r²SCAN + SOC gives p-type transport in BaSr2(AsO4)2 in R-3m, no. 166 (remark: The holes are so heavy that they may hop rather than move in bands, which the calculation assumes) a Seebeck coefficient at 600 K and a carrier concentration of 1e+18 cm⁻³ of 853 μV K⁻¹, a Seebeck coefficient at 600 K and a carrier concentration of 1e+19 cm⁻³ of 654 μV K⁻¹, a Seebeck coefficient at 600 K and a carrier concentration of 1e+20 cm⁻³ of 456 μV K⁻¹ and a Seebeck coefficient at 600 K and a carrier concentration of 1e+21 cm⁻³ of 260 μV K⁻¹.

HSE06 + SOC predicts that electrons in ZnPtTeO6 in P-31c has a Seebeck coefficient at 600 K and a carrier concentration of 1e+18 cm⁻³ of -465 μV K⁻¹, a Seebeck coefficient at 600 K and a carrier concentration of 1e+19 cm⁻³ of -271 μV K⁻¹, a Seebeck coefficient at 600 K and a carrier concentration of 1e+20 cm⁻³ of -110 μV K⁻¹ and a Seebeck coefficient at 600 K and a carrier concentration of 1e+21 cm⁻³ of -75 μV K⁻¹.

HSE06 + SOC gives electrons in In2BP3O12 in P63/m a Seebeck coefficient at 600 K and a carrier concentration of 1e+18 cm⁻³ of -509 μV K⁻¹, a Seebeck coefficient at 600 K and a carrier concentration of 1e+19 cm⁻³ of -313 μV K⁻¹ and a Seebeck coefficient at 600 K and a carrier concentration of 1e+20 cm⁻³ of -136 μV K⁻¹.

HSE06 + SOC predicts that p-type transport in Zn2VO3(PO4) in Cm, no. 8 has a Seebeck coefficient at 600 K and a carrier concentration of 1e+18 cm⁻³ of 676 μV K⁻¹, a Seebeck coefficient at 600 K and a carrier concentration of 1e+19 cm⁻³ of 478 μV K⁻¹, a Seebeck coefficient at 600 K and a carrier concentration of 1e+20 cm⁻³ of 283 μV K⁻¹ and a Seebeck coefficient at 600 K and a carrier concentration of 1e+21 cm⁻³ of 118 μV K⁻¹.